Simulation summary

crystal  space group  system  functional  remark  energy relative to the R-3m structure [meV/atom]
ordered SrSe₀.₅Te₀.₅  R3m, rhombohedral  -  PBEsol  -  68.05
ordered MgS₀.₅Se₀.₅  P3m1, trigonal  -  LDA  -  59.58
Bi₂Se₂Te  R3m, rhombohedral  -  r²SCAN+D4  -  -42.35
diyttrium carbide  P3̄m1, trigonal  -  LDA  doubtful: it includes the strain energy of another functional's geometry  20.50
Bi2Te3  R3m  -  r²SCAN+D3(BJ)  -  13.82
Sb2S2Te  C2/m  -  PET-OMat-S (machine-learned potential)  doubtful: it includes the strain energy of another functional's geometry  -9.49
CaMgSe₂  R3m, rhombohedral  -  HSE06  doubtful: it includes the strain energy of another functional's geometry  76.74
2H delafossite copper gallium oxide  -  -  B1WC  doubtful: it includes the strain energy of another functional's geometry  0.36
indium monosulfide  Fm3̄m, cubic  -  HSE06+D3(BJ)  doubtful: it includes the strain energy of another functional's geometry  150.1
ordered Sr₀.₅Ca₀.₅O  P4/mmm, tetragonal  -  PET-OMat-S+D3(BJ) (machine-learned potential)  -  24.99
silicon phosphide  R3m, rhombohedral  -  PBEsol0  doubtful: it includes the strain energy of another functional's geometry  -0.65
boron monoselenide  P3̄m1, trigonal  -  r²SCAN+rVV10  -  3.12
Ba2SeTe  R3m  -  PBEsol  -  79.81
beta-gallium(II) sulfide  -  starting from the P63/mmc structure  HSE06+D3(BJ)  doubtful: it includes the strain energy of another functional's geometry  -5.73
Ba2STe  R3m  -  PBEsol  -  51.48
CdI2-type zirconium diselenide  -  -  LDA  doubtful: it includes the strain energy of another functional's geometry  -15.18
sodium azide  R3̄m, rhombohedral  starting from the R3m structure  r2SCAN  -  -0.19
AgAlS2  P3m1  -  LDA  doubtful: it includes the strain energy of another functional's geometry  10.28